DFT-r2SCAN gives Re3Cl8F (space group Cm, No. 8) (distant pair) (remark: doubtful: it includes the strain energy of another functional's geometry) a pair interaction energy E_int (negative values indicate attraction) of -0.394 eV.

HISS gives Ca5LaAg4Ga2 (space group Cmmm) (close pair) (remark: doubtful: it includes the strain energy of another functional's geometry) a pair interaction energy E_int (negative values indicate attraction) of -0.094 eV.

MACE-MPA-0 (machine-learned potential) gives Rh7CuNb8 (space group I4/mmm, No. 139) (intermediate pair) a pair interaction energy E_int (negative values indicate attraction) of -0.041 eV.

BEEF-vdW predicts that Ga3Pt2Rh10La6As9 (space group C2, No. 5) (pair in the close arrangement) (remark: doubtful: it includes the strain energy of another functional's geometry) has a pair interaction energy E_int (negative values indicate attraction) of -0.229 eV.

SevenNet-l3i5 (machine-learned potential) predicts that Ga5CdIn2Se6S2 (space group Cm, No. 8) (intermediate pair) (remark: doubtful: it includes the strain energy of another functional's geometry) has a pair interaction energy E_int (negative values indicate attraction) of 0.220 eV.

DFT-HSE06 gives Sn4AuAg9 (space group P-1, No. 2) (pair in the close arrangement) (remark: doubtful: it includes the strain energy of another functional's geometry) a pair interaction energy E_int (negative values indicate attraction) of 0.041 eV.

HSE12s gives Rh11MoTi4 (space group Ama2, No. 40) (distant pair) (remark: doubtful: it includes the strain energy of another functional's geometry) a pair interaction energy E_int (negative values indicate attraction) of 0.373 eV.

r2SCAN+D3(BJ) gives Rb6Zn3PTe5 (space group P-1) (close pair) (remark: doubtful: it includes the strain energy of another functional's geometry) a pair interaction energy E_int (negative values indicate attraction) of -0.381 eV.

rev-vdW-DF2 gives Cd4P7Te (space group P1, No. 1) (pair in the close arrangement) (remark: doubtful: it includes the strain energy of another functional's geometry) a pair interaction energy E_int (negative values indicate attraction) of -1.327 eV.

MS0 gives Ag4Zn2Sn2S2Te5I (space group P1) (middle pair) (remark: doubtful: it includes the strain energy of another functional's geometry) a pair interaction energy E_int (negative values indicate attraction) of -0.185 eV.

PET-MAD-S 1.6 (machine-learned potential) gives Tl2W9Si16 (space group C2, No. 5) (intermediate pair) a pair interaction energy E_int (negative values indicate attraction) of -0.514 eV.

DFT-r2SCAN gives Au2Mn21C6 (space group R3m, No. 160) (pair in the close arrangement) (remark: doubtful: it includes the strain energy of another functional's geometry) a pair interaction energy E_int (negative values indicate attraction) of -0.516 eV.

MACE-MPA-0 (machine-learned potential) gives Mg19Sn2In3 (space group P1) (middle pair) a pair interaction energy E_int (negative values indicate attraction) of -0.071 eV.

DFT-r2SCAN gives Zn5AlSeTe5 (space group P1, No. 1) (pair in the close arrangement) (remark: doubtful) a pair interaction energy E_int (negative values indicate attraction) of -1.117 eV.

PET-OMAD-S (machine-learned potential) gives ReNb8N9 (space group Cm, No. 8) (intermediate pair) (remark: doubtful: the cell, or its vacuum, may be too small for this result) a pair interaction energy E_int (negative values indicate attraction) of -0.054 eV.

DFT-PBEsol predicts that Au2K8TeCl5 (space group Fmm2, No. 42) (pair in the close arrangement) has a pair interaction energy E_int (negative values indicate attraction) of -2.111 eV.